First-principles data

- zirconium orthosilicate (space group I41/amd, No. 141), C interstitial migration, zircon-type, net charge +4: HSE06 hybrid DFT E_m along [0 0 1] 2.08 eV
- moganite (silicon dioxide), (110) facet, terminated by Si over O: r2SCAN meta-GGA surface energy γ 1.7 J/m^2 [expt.: SiO2 (phase not stated): mean surface energy = 0.2577 J/m² (powder, filler surface in air, sum of dispersion and polar components, gravimetric wetting measurement)]
- C16H12K2O6 (space group P21/c, No. 14), vacant H site, site 4e at 0.19 0.71 0.24, in equilibrium with the phases into which the crystal would decompose: r²SCAN+rVV10 with HSE06 band edges formation energy in the +1 charge state with the Fermi level at the valence band maximum 0.20 eV, formation energy in the 0 charge state with the Fermi level at the valence band maximum 2.27 eV, formation energy in the -1 charge state with the Fermi level at the valence band maximum 5.60 eV
- AgMgGaSe3 (space group Cm), Mg vacancy, in the growth that favours it most: r²SCAN+rVV10 with HSE06 band edges (remark: further charges may be stable) formation energy in the -1 charge state with the Fermi level at the valence band maximum 1.37 eV, formation energy in the -2 charge state with the Fermi level at the valence band maximum 2.00 eV
- ordered CuInSe0.5S1.5 (space group C2, No. 5), In-on-Cu antisite: r²SCAN with HSE06 band edges (remark: further charges may be stable) (+2/+1) thermodynamic transition level above the valence band edge 1.04 eV, (+2/+1) thermodynamic transition level below the conduction band edge 0.04 eV, (+1/0) thermodynamic transition level above the valence band edge 1.08 eV, (+1/0) thermodynamic transition level below the conduction band edge 0.01 eV
- hafnium tin oxide (HfSnO4) (space group Cmmm, No. 65), native O interstitial: HSE06 hybrid DFT (remark: further charges may be stable) (0/-2) thermodynamic transition level above the valence band edge 2.77 eV, (0/-2) thermodynamic transition level below the conduction band edge 1.34 eV
- Mn0.75Nb0.25Rh (space group Pm-3m, No. 221), randomly substituted solid solution: r2SCAN meta-GGA average nearest-neighbor distance d(Nb–Rh) 2.65 Å, average nearest-neighbor distance d(Mn–Rh) 2.68 Å
- ErCo2B2 (space group I4/mmm), (001) surface, ending in half a plane of Er over B: r2SCAN meta-GGA outward relaxation of surface Er atoms relative to the slab center -0.33 Å